First-principles data

tetragonal BaPbRhGe₂ (space group I4mm, #107) by SevenNet-l3i5 (machine-learned potential) → formation energy -0.4 eV/atom